DFT results

formula & symmetry & method & result \\
\hline
Mo$_{2}$O$_{8}$Zr & P$\bar{3}$m1 & r²SCAN+rVV10 and r²SCAN & electron Fröhlich parameter α$_{e}$ 2.50; electron polaron binding energy 191 meV; conduction-band polaron mass 1.8 m_0; hole Fröhlich parameter α$_{h}$ 4.72; E$_{b}$ (hole polaron) 377 meV; ⟨ħω_LO⟩ 75 meV \\
CaCo2O4 & Pnma & r²SCAN+U & electron Fröhlich parameter α$_{e}$ 1.33; electron polaron binding energy 93 meV; conduction-band polaron mass 2.8 m_0; hole Fröhlich parameter α$_{h}$ 2.00; E$_{b}$ (hole polaron) 142 meV; polaron mass for holes 6.9 m_0 \\
syngenite K$_{2}$Ca(SO$_{4}$)$_{2}$·H$_{2}$O & - & r²SCAN & electron Fröhlich parameter α$_{e}$ 3.70; electron polaron binding energy 180 meV; conduction-band polaron mass 1.3 m_0; hole Fröhlich parameter α$_{h}$ 19.6; ⟨ħω_LO⟩ 46 meV \\
AsIrTe & P2$_{1}$3 & r²SCAN & electron Fröhlich parameter α$_{e}$ 0.278; electron polaron binding energy 7.6 meV; conduction-band polaron mass 1.0 m_0; hole Fröhlich parameter α$_{h}$ 0.165; E$_{b}$ (hole polaron) 4.5 meV; polaron mass for holes 0.34 m_0 \\
In$_{2}$O$_{6}$Zn$_{3}$ & R3m & r²SCAN & electron Fröhlich parameter α$_{e}$ 1.08; electron polaron binding energy 59 meV; conduction-band polaron mass 0.24 m_0; hole Fröhlich parameter α$_{h}$ 4.12; E$_{b}$ (hole polaron) 229 meV; ⟨ħω_LO⟩ 54 meV \\
scheelite-type SrMoO4 & I41/a & r²SCAN & electron Fröhlich parameter α$_{e}$ 5.25; electron polaron binding energy 277 meV; hole Fröhlich parameter α$_{h}$ 5.79; ⟨ħω_LO⟩ 48 meV \\
bixbyite-type Al$_{2}$O$_{3}$ & - & r²SCAN & electron Fröhlich parameter α$_{e}$ 1.63; electron polaron binding energy 174 meV; conduction-band polaron mass 0.54 m_0; ⟨ħω_LO⟩ 104 meV \\
Al$_{2}$Cs$_{3}$F$_{9}$ & P6$_{3}$/mmc & r²SCAN & electron Fröhlich parameter α$_{e}$ 5.04; electron polaron binding energy 162 meV; conduction-band polaron mass 1.9 m_0; ⟨ħω_LO⟩ 30 meV \\
MgZn2BeO4 & I-42m & r²SCAN & electron Fröhlich parameter α$_{e}$ 1.15; electron polaron binding energy 98 meV; conduction-band polaron mass 0.40 m_0; hole Fröhlich parameter α$_{h}$ 2.64; E$_{b}$ (hole polaron) 229 meV; polaron mass for holes 3.7 m_0 \\
skutterudite Co2Ge3S3 & R-3 & r²SCAN & electron Fröhlich parameter α$_{e}$ 0.434; electron polaron binding energy 14 meV; conduction-band polaron mass 1.5 m_0; hole Fröhlich parameter α$_{h}$ 0.194; E$_{b}$ (hole polaron) 6.4 meV; polaron mass for holes 0.28 m_0 \\
Ba2ZnSi2O7 & C2/c & r²SCAN & electron Fröhlich parameter α$_{e}$ 2.55; electron polaron binding energy 130 meV; conduction-band polaron mass 0.72 m_0; hole Fröhlich parameter α$_{h}$ 7.00; ⟨ħω_LO⟩ 49 meV \\
SrCuScTe2Se & Cmcm & r²SCAN+rVV10 and r²SCAN & electron Fröhlich parameter α$_{e}$ 0.963; electron polaron binding energy 24 meV; conduction-band polaron mass 0.64 m_0; hole Fröhlich parameter α$_{h}$ 0.841; E$_{b}$ (hole polaron) 21 meV; polaron mass for holes 0.41 m_0 \\